Task: estimate the HSE06 result for Pb3Ti2SnO9 in P4mm (-2.4% biaxial strain in the (001) plane, other dimensions held).
Answer: theoretical energy band gap 2.81 eV

Task: estimate the SCAN result for MgZn5O6 in P3m1.
Answer: theoretical energy band gap 1.43 eV